{"compound": "isolated Sb⁰–La⁰ atom pair", "system": "lowest-energy state found, with respect to the isolated atoms", "method": "scalar-relativistic CCSD(T)", "remark": "not checked against measurements; less sure, as one determinant describes the pair poorly", "pair potential V(r) at r = 0.9 Å [eV]": 500.3}
{"compound": "isolated Li⁰–N⁰ atom pair", "system": "lowest-energy state found, with respect to the isolated atoms", "method": "scalar-relativistic MP2", "remark": "not checked against measurements", "pair potential V(r) at r = 1.2 Å [eV]": 2.239, "pair potential V(r) at r = 1.3 Å [eV]": 0.655, "pair potential V(r) at r = 1.4 Å [eV]": -0.305, "pair potential V(r) at r = 1.5 Å [eV]": -0.847}
{"compound": "isolated Ni⁰–Ru⁰ atom pair", "system": "lowest-energy state found, with respect to the isolated atoms", "method": "scalar-relativistic LDA", "remark": "not checked against measurements", "pair potential V(r) at r = 1.3 Å [eV]": 19.83, "pair potential V(r) at r = 1.4 Å [eV]": 9.879, "pair potential V(r) at r = 1.5 Å [eV]": 3.903, "pair potential V(r) at r = 1.6 Å [eV]": 0.355, "pair potential V(r) at r = 1.8 Å [eV]": -3.379, "pair potential V(r) at r = 2 Å [eV]": -4.431}
{"compound": "isolated Br⁰–Bi⁰ atom pair", "system": "lowest-energy state found, with respect to the isolated atoms", "method": "scalar-relativistic CCSD(T)", "remark": "not checked against measurements", "pair potential V(r) at r = 0.5 Å [eV]": 3462.7, "pair potential V(r) at r = 0.6 Å [eV]": 1882.9, "pair potential V(r) at r = 0.7 Å [eV]": 1106.4, "pair potential V(r) at r = 0.8 Å [eV]": 675.0, "pair potential V(r) at r = 0.9 Å [eV]": 418.5, "pair potential V(r) at r = 1 Å [eV]": 265.0}
{"compound": "an isolated pair of neutral Li and Ar atoms", "system": "lowest electronic state found, relative to the separate atoms", "method": "scalar-relativistic r2SCAN", "remark": "not checked against measurements", "pair potential V(r) at r = 3.25 Å [eV]": 0.042}
{"compound": "isolated Cr⁰–Lu⁰ atom pair", "system": "lowest-energy state found, with respect to the isolated atoms", "method": "scalar-relativistic ωB97M-V", "remark": "not checked against measurements", "pair potential V(r) at r = 1.3 Å [eV]": 28.38, "pair potential V(r) at r = 1.4 Å [eV]": 17.58, "pair potential V(r) at r = 1.5 Å [eV]": 10.93, "pair potential V(r) at r = 1.6 Å [eV]": 6.652, "pair potential V(r) at r = 1.8 Å [eV]": 2.612, "pair potential V(r) at r = 2 Å [eV]": 1.210}
{"compound": "isolated Br⁰–Pt⁰ atom pair", "system": "lowest-energy state found, with respect to the isolated atoms", "method": "scalar-relativistic r2SCAN", "remark": "not checked against measurements", "pair potential V(r) at r = 0.8 Å [eV]": 579.5, "pair potential V(r) at r = 0.9 Å [eV]": 355.6, "pair potential V(r) at r = 1 Å [eV]": 219.8}
{"compound": "isolated Pt⁰–Au⁰ atom pair", "system": "lowest-energy state found, with respect to the isolated atoms", "method": "scalar-relativistic r2SCAN", "remark": "not checked against measurements; lacks spin-orbit coupling, which matters here", "pair potential V(r) at r = 2 Å [eV]": 0.230, "pair potential V(r) at r = 2.2 Å [eV]": -1.983, "pair potential V(r) at r = 2.4 Å [eV]": -2.542}